orthorhombic BaMg3 (space group Pmmm) was studied in MS-PBEl (remark: doubtful), where its mean Fermi speed equals 4.381 10⁵ m/s.

tetragonal ScNb2Al (space group P4/mmm) was studied in DFT-HSE06 (remark: doubtful), where its mean Fermi speed equals 3.184 10⁵ m/s.

cubic VOs (space group Pm-3m) was studied in DFT-PBEsol, where its mean Fermi speed equals 3.764 10⁵ m/s.

Within vdW-DF3-opt1, tetragonal Sc2RuPt (space group P4/mmm) (remark: doubtful) is found to have a mean Fermi speed of 5.028 10⁵ m/s.

orthorhombic YRhC2 (space group Amm2) (under uniaxial strain of +1% in the [010] direction) was studied in DFT (LDA) (remark: doubtful), where its mean Fermi speed equals 3.540 10⁵ m/s.

Within rMS-RPBEl, cubic PtAg3 (space group Pm-3m) is found to have a mean Fermi speed of 8.225 10⁵ m/s.

Within HSEsol+SOC, trigonal In2Te (space group P-3m1) (remark: doubtful) is found to have a mean Fermi speed of 7.471 10⁵ m/s.

Within DFT-HSE06, tetragonal MgCuIn (space group I4mm) (remark: doubtful) is found to have a mean Fermi speed of 12.26 10⁵ m/s.

tetragonal Ca2AgCd (space group P4/mmm) was studied in r2SCAN+SOC (remark: doubtful), where its mean Fermi speed equals 5.603 10⁵ m/s.

Within DFT-PBEsol, W2MoPt (space group P4/mmm) (remark: doubtful) is found to have a mean Fermi speed of 5.970 10⁵ m/s.

tetragonal ZrS (space group P4/nmm) (under biaxial strain of +1.6% in the (110) plane, other dimensions fixed) was studied in rSCAN (remark: doubtful), where its mean Fermi speed equals 4.685 10⁵ m/s.

Within MS-PBEl, cubic CdLaAuGa (space group F-43m) (remark: doubtful) is found to have a mean Fermi speed of 8.773 10⁵ m/s.